Au2CO3 (space group P21/m) / LDA (remark: doubtful: it includes the strain energy of another functional's geometry) / formation enthalpy: -0.6 eV per atom
Zr₅C₄O (space group R3̄m, no. 166) / r2SCAN+D3(BJ)-ATM / formation enthalpy: -1.5 eV per atom
SrMgSb (space group I4/mmm) / PET-MAD-S 1.6 (machine-learned potential) / formation enthalpy: -0.9 eV per atom
ScPt₂Pb (space group Cmcm, no. 63) / LDA (remark: doubtful: it includes the strain energy of another functional's geometry) / formation enthalpy: -0.8 eV per atom
Cu₅In₂Sn (space group I4/mmm, no. 139) / r2SCAN / formation enthalpy: 0.1 eV per atom
UCoGa₅ (space group P4/mmm, no. 123) / HSE06 / formation enthalpy: -0.3 eV per atom
Hf₂PdSi₂ (space group P4/mbm, no. 127) / r2SCAN / formation enthalpy: -0.9 eV per atom
Ru₂Te (space group P6₃/mmc, no. 194) / SevenNet-l3i5 (machine-learned potential) / formation enthalpy: 0.2 eV per atom
Cs4NaLiB2P4 (space group Cm) / PBEsol / formation enthalpy: -0.4 eV per atom
Mg₄Bi₂N (space group I4/mmm, no. 139) / r2SCAN / formation enthalpy: -0.5 eV per atom
Sn₄S₄Se₃Te (space group P3m1, no. 156) / r2SCAN+rVV10 (remark: doubtful: it includes the strain energy of another functional's geometry) / formation enthalpy: -0.5 eV per atom
TiRhCu₂Ni₂ (space group Imm2, no. 44) / PBEsol / formation enthalpy: -0.2 eV per atom
Ag₂AlTlS₄ (space group I4̄, no. 82) / PBEsol / formation enthalpy: -0.4 eV per atom
Na₂ScH₅ (space group P4/mmm, no. 123) / AM05 / formation enthalpy: -0.1 eV per atom
Zr5AlC2 (space group P-6m2) / PET-OMat-S (machine-learned potential) / formation enthalpy: -0.6 eV per atom
Cu₂ZnGeTe₃Se (space group Amm2, no. 38), Cm atomic arrangement with 42% mixed pairs / r2SCAN / formation enthalpy: -0.3 eV per atom
Y₈InSb₃Te₄ (space group R3̄m, no. 166) / MACE-MPA-0 (machine-learned potential) / formation enthalpy: -1.2 eV per atom
Nb4Te5S3 (space group Cm) / r2SCAN (remark: doubtful: it includes the strain energy of another functional's geometry) / formation enthalpy: -0.8 eV per atom
PtNi₂CuTi₄ (space group P4mm, no. 99) / MACE-MPA-0 (machine-learned potential) / formation enthalpy: -0.4 eV per atom
RhNi₃Ag₂ (space group Amm2, no. 38) / HSE06 / formation enthalpy: 0.1 eV per atom
ScTa₅ (space group C2/m, no. 12) / HSE06 / formation enthalpy: 0.1 eV per atom
ZrCo₅ (space group F4̄3m, no. 216) / LDA / formation enthalpy: -0.2 eV per atom
MnFePt₂Ni₄ (space group Pmm2, no. 25) / optPBE-vdW (remark: doubtful: it includes the strain energy of another functional's geometry) / formation enthalpy: -0.2 eV per atom
Cu₂ZnSnS₂Se₂ (space group C2, no. 5) / GAM / formation enthalpy: -0.3 eV per atom